DFT results

r2SCAN+rVV10 predicts that wurtzite Al0.67Sc0.33N with C on 2.08% of the anion sites and O on 2.08% of the anion sites (stress-free, one quasi-random Al32Sc16CN46O cell, uniform polarization reversal through the layered hexagonal structure) (remark: not checked against measurements) has a polarisation switching barrier of 82.9 meV per formula unit, an energy of the switched state relative to the initial state, with the dopant sites unchanged of 9.8 meV per formula unit and a Psp (half the switching charge along c) of 107.1 μC/cm2.
HSE06 on r2SCAN+rVV10 geometries gives GaN (wurtzite), Mg content 16.7% and Zr content 16.7% of cation sites (-2% biaxially strained (0001) film, disorder represented by a single Ga32Mg8Zr8N48 SQS, concerted polarization flip through the flat-layered hexagonal structure) (remark: not checked against measurements) a polarisation switching barrier of 444.3 meV per formula unit.
DFT (r2SCAN) predicts that polar orthorhombic (Pca21) ZrO2 with Y on 3.12% of the cation sites, Gd on 3.12% of the cation sites and compensating vacancies on 1.56% of the O sites (stress-free, one quasi-random Zr30YGdO63 cell, uniform polarization reversal through the tetragonal structure) (remark: not checked against measurements) has a polarisation switching barrier of 32.6 meV per formula unit, an energy of the switched state relative to the initial state, with the dopant sites unchanged of 16.7 meV per formula unit and a Psp (half the switching charge along c) of 46.0 μC/cm2.
DFT (PBEsol) gives polar orthorhombic (Pca21) ZrO2 with In on 6.25% of the cation sites and compensating vacancies on 1.56% of the O sites ((001) film at 0% biaxial strain, one quasi-random Zr30In2O63 cell, uniform polarization reversal with the polar and spacer layers swapping roles) (remark: not checked against measurements) a polarisation switching barrier of 36.6 meV per formula unit, an energy of the switched state relative to the initial state, with the dopant sites unchanged of 10.5 meV per formula unit and a Psp (half the switching charge along c) of 50.3 μC/cm2.
DFT (r2SCAN) predicts that ZrO2 (polar orthorhombic, No. 29) doped with Al and Ta on 6.25% and 6.25% of the cation sites respectively ((001) film, -2% biaxial strain, Zr28Al2Ta2O64 SQS cell, homogeneous polarization switching via the tetragonal phase) (remark: not checked against measurements) has a polarisation switching barrier of 38.0 meV per formula unit, an energy of the switched state relative to the initial state, with the dopant sites unchanged of 2.4 meV per formula unit and a Psp (half the switching charge along c) of 54.3 μC/cm2.
DFT (r2SCAN) gives AlN (wurtzite), Mg content 12.5% and W content 4.17% of cation sites (cell relaxed to zero stress, single Al40Mg6W2N48 SQS, all units switched together via the layered hexagonal phase) (remark: not checked against measurements) a polarisation switching barrier of 145.6 meV per formula unit, an energy of the switched state relative to the initial state, with the dopant sites unchanged of 2.4 meV per formula unit and a Psp (half the switching charge along c) of 126.0 μC/cm2.
DFT (PBEsol) gives Hf0.75Zr0.25O2:Ba (Pca2₁, 3.12% cation-site substitution, 1.56% of O sites vacant for charge balance) (no applied stress, one quasirandom Hf23Zr8BaO63 supercell, lowest-energy route found for polarity inversion of 32 f.u., path unconstrained) (remark: not checked against measurements; may be too low) a polarisation switching barrier of 51.1 meV per formula unit.
DFT-LDA predicts that hexagonal wurtzite ZnO with 2.08% anion-site Se doping (zero stress, Zn48O47Se supercell, homogeneous polarization switching via the layered hexagonal phase) (remark: not checked against measurements) has a polarisation switching barrier of 134.3 meV per formula unit, an energy of the switched state relative to the initial state, with the dopant sites unchanged of 0.0 meV per formula unit and a Psp (half the switching charge along c) of 87.4 μC/cm2.
r2SCAN+rVV10 predicts that GaN (wurtzite), Ca content 8.33% and Zr content 8.33% of cation sites (+2% biaxially strained (0001) film, disorder represented by a single Ga40Ca4Zr4N48 SQS, concerted polarization flip through the flat-layered hexagonal structure) (remark: not checked against measurements) has a polarisation switching barrier of 343.4 meV per formula unit, an energy of the switched state relative to the initial state, with the dopant sites unchanged of 10.5 meV per formula unit and a Psp (half the switching charge along c) of 114.4 μC/cm2.
HSE06 on r2SCAN+rVV10 geometries gives Hf0.25Zr0.75O2:Sc (Pca2₁, 12.5% cation-site substitution, 3.12% of O sites vacant for charge balance) (σ = 0, Zr21Hf7Sc4O62 SQS (one configuration), homogeneous P reversal through Pbcm, O anions traversing the metal planes) (remark: not checked against measurements) a polarisation switching barrier of 195.7 meV per formula unit.
DFT (r2SCAN) predicts that Hf0.5Zr0.5O2:Pr (Pca2₁, 6.25% cation-site substitution, 1.56% of O sites vacant for charge balance) (zero pressure, single Hf15Zr15Pr2O63 SQS realization, uniform (no nucleation or domain walls) switching through the tetragonal phase) (remark: not checked against measurements; the tetragonal structure is distorted) has a polarisation switching barrier of 51.8 meV per formula unit, an energy of the switched state relative to the initial state, with the dopant sites unchanged of 35.4 meV per formula unit and a Psp (half the switching charge along c) of 46.1 μC/cm2.
DFT (r2SCAN) predicts that ZrO2 (polar orthorhombic, No. 29) doped with Mg and W on 3.12% and 3.12% of the cation sites respectively (σ = 0, Zr30MgWO64 SQS (one configuration), homogeneous P reversal through Pbcm, O anions traversing the metal planes) (remark: not checked against measurements) has a polarisation switching barrier of 141.0 meV per formula unit, an energy of the switched state relative to the initial state, with the dopant sites unchanged of -1.5 meV per formula unit and a Psp (half the switching charge along c) of 69.9 μC/cm2.
HSE06 on r2SCAN+rVV10 geometries predicts that orthorhombic Pca2₁ ZrO2 ((101) film, -3% biaxial strain, homogeneous switching via the tetragonal phase) (remark: not checked against measurements) has a polarisation switching barrier of 11.3 meV per formula unit.
DFT (r2SCAN) gives AlN (wurtzite), B content 8.33% and Y content 8.33% of cation sites (no applied stress, one quasirandom Al40B4Y4N48 supercell, lowest-energy route found for polarity inversion of 48 f.u., path unconstrained) (remark: not checked against measurements) a polarisation switching barrier of 69.5 meV per formula unit.
DFT (PBEsol) predicts that Hf0.5Zr0.5O2 (polar orthorhombic, No. 29) doped with Si and Ce on 3.12% and 3.12% of the cation sites respectively (σ = 0, Hf15Zr15SiCeO64 SQS (one configuration), homogeneous P reversal through Pbcm, O anions traversing the metal planes) (remark: not checked against measurements) has a polarisation switching barrier of 157.9 meV per formula unit, an energy of the switched state relative to the initial state, with the dopant sites unchanged of 3.5 meV per formula unit and a Psp (half the switching charge along c) of 72.1 μC/cm2.
DFT (PBEsol) predicts that HfO2 (polar orthorhombic, No. 29) doped with La and P on 3.12% and 3.12% of the cation sites respectively (σ = 0, Hf30LaPO64 SQS (one configuration), homogeneous P reversal through Pbcm, O anions traversing the metal planes) (remark: not checked against measurements) has a polarisation switching barrier of 166.6 meV per formula unit, an energy of the switched state relative to the initial state, with the dopant sites unchanged of 6.1 meV per formula unit and a Psp (half the switching charge along c) of 73.3 μC/cm2.
DFT (r2SCAN) gives HfO2 (polar orthorhombic, No. 29) doped with Y and P on 6.25% and 6.25% of the cation sites respectively (no applied stress, one quasirandom Hf28Y2P2O64 supercell, lowest-energy route found for polarity inversion of 32 f.u., path unconstrained) (remark: not checked against measurements; the path passes a structure below both polar states) a polarisation switching barrier of 19.8 meV per formula unit.
DFT (r2SCAN) predicts that Hf0.5Zr0.5O2 (polar orthorhombic, No. 29) doped with Mg and Ta on 3.12% and 6.25% of the cation sites respectively (no applied stress, one quasirandom Zr15Hf14Ta2MgO64 supercell, lowest-energy route found for polarity inversion of 32 f.u., path unconstrained) (remark: not checked against measurements) has a polarisation switching barrier of 54.3 meV per formula unit.
DFT-LDA predicts that Hf0.5Zr0.5O2 (polar orthorhombic, No. 29) doped with Al and Mo on 12.5% and 6.25% of the cation sites respectively (σ = 0, Hf13Zr13Al4Mo2O64 SQS (one configuration), homogeneous P reversal through Pbcm, O anions traversing the metal planes) (remark: not checked against measurements) has a polarisation switching barrier of 144.8 meV per formula unit, an energy of the switched state relative to the initial state, with the dopant sites unchanged of -1.7 meV per formula unit and a Psp (half the switching charge along c) of 79.8 μC/cm2.
r2SCAN+rVV10 gives o-ZrO2 (Pca2_1) anion-codoped with N (1.56% of the anion sites) and F (1.56% of the anion sites) (polarization flipped uniformly in a stress-free Zr32O62NF cell, Pbcm route with oxygen moving to the other side of the cation planes) (remark: not checked against measurements) a polarisation switching barrier of 129.9 meV per formula unit, an energy of the switched state relative to the initial state, with the dopant sites unchanged of 3.0 meV per formula unit and a Psp (half the switching charge along c) of 65.8 μC/cm2.
DFT (PBEsol) gives HfO2:Y (Pca2₁, 6.25% cation-site substitution, 1.56% of O sites vacant for charge balance) ((001) film, +2% biaxial strain, Hf30Y2O63 SQS cell, homogeneous polarization switching with polar and spacer layers interchanged) (remark: not checked against measurements; probably an upper bound) a polarisation switching barrier of 17.2 meV per formula unit.
HSE06 on r2SCAN+rVV10 geometries gives GaN (wurtzite), Be content 16.7% and Ti content 16.7% of cation sites (cell relaxed to zero stress, single Ga32Be8Ti8N48 SQS, all units switched together via the layered hexagonal phase) (remark: not checked against measurements) a polarisation switching barrier of 313.4 meV per formula unit.
DFT (PBEsol) predicts that hexagonal wurtzite Al0.75Sc0.25N with a cation-site Hf fraction of 2.08% and an anion-site C fraction of 2.08% (no applied stress, one quasirandom Al35Sc12HfCN47 supercell, lowest-energy route found for polarity inversion of 48 f.u., path unconstrained) (remark: not checked against measurements) has a polarisation switching barrier of 64.6 meV per formula unit.
HSE06 on r2SCAN+rVV10 geometries gives Al0.67Sc0.33N (wurtzite), Ca content 4.17% and Ti content 4.17% of cation sites (no applied stress, one quasirandom Al28Sc16Ti2Ca2N48 supercell, lowest-energy route found for polarity inversion of 48 f.u., path unconstrained) (remark: not checked against measurements; its saddle is one of uniform reversal) a polarisation switching barrier of 54.3 meV per formula unit.
DFT-LDA gives Ti-alloyed polar Pca2₁ Hf0.75Zr0.25O2 with Ti on 3.12% of cation sites (zero pressure, single Hf23Zr8TiO64 SQS realization, uniform (no nucleation or domain walls) switching through the tetragonal phase) (remark: not checked against measurements) a polarisation switching barrier of 63.0 meV per formula unit, an energy of the switched state relative to the initial state, with the dopant sites unchanged of -0.6 meV per formula unit and a Psp (half the switching charge along c) of 57.1 μC/cm2.
r2SCAN+rVV10 gives ZrO2:Lu (Pca2₁, 6.25% cation-site substitution, 1.56% of O sites vacant for charge balance) ((001) film, εxx = εyy = -2%, single SQS cell (Zr30Lu2O63), lowest unconstrained switching pathway found, 32 f.u. switched) (remark: not checked against measurements) a polarisation switching barrier of 25.1 meV per formula unit.
DFT-LDA gives ZrO2 (polar orthorhombic, No. 29) doped with Ge and Sn on 3.12% and 3.12% of the cation sites respectively (no applied stress, one quasirandom Zr30GeSnO64 supercell, lowest-energy route found for polarity inversion of 32 f.u., path unconstrained) (remark: not checked against measurements) a polarisation switching barrier of 16.4 meV per formula unit.
DFT (PBEsol) predicts that wurtzite Al0.75Sc0.25N with Zr on 6.25% of the cation sites and compensating vacancies on 2.08% of the cation sites ((0001) film at -1% biaxial strain, one quasi-random Al32Sc12Zr3N48 cell, lowest unconstrained path found for polarization reversal in 48 formula units) (remark: not checked against measurements) has a polarisation switching barrier of 60.5 meV per formula unit.
r2SCAN+rVV10 gives polar orthorhombic (Pca21) HfO2 with N on 3.12% of the anion sites and compensating vacancies on 1.56% of the O sites ((111) thin film, ε_biaxial = 0%, Hf32O61N2 supercell, coherent switching by interchange of the polar and spacer layers) (remark: not checked against measurements; another path to the same state is lower) a polarisation switching barrier of 110.3 meV per formula unit.
DFT (r2SCAN) predicts that Al0.75Sc0.25N (wurtzite), Zn content 2.08% and Hf content 2.08% of cation sites (cell relaxed to zero stress, single Al34Sc12HfZnN48 SQS, all units switched together via the layered hexagonal phase) (remark: not checked against measurements) has a polarisation switching barrier of 123.4 meV per formula unit, an energy of the switched state relative to the initial state, with the dopant sites unchanged of 6.6 meV per formula unit and a Psp (half the switching charge along c) of 116.0 μC/cm2.
DFT (PBEsol) predicts that HfO2 (polar orthorhombic, Pca2_1) with Sr on 3.12% of cation sites and O-site vacancies of which 1.56% of O sites are compensating and 1.56% uncompensated (σ = 0, Hf31SrO62 SQS (one configuration), homogeneous P reversal through Pbcm, O anions traversing the metal planes) (remark: not checked against measurements) has a polarisation switching barrier of 158.3 meV per formula unit, an energy of the switched state relative to the initial state, with the dopant sites unchanged of 7.6 meV per formula unit and a Psp (half the switching charge along c) of 65.7 μC/cm2.
HSE06 on r2SCAN+rVV10 geometries gives GaN (wurtzite), Be content 8.33% and Ti content 8.33% of cation sites (cell relaxed to zero stress, single Ga40Be4Ti4N48 SQS, all units switched together via the layered hexagonal phase) (remark: not checked against measurements) a polarisation switching barrier of 373.7 meV per formula unit.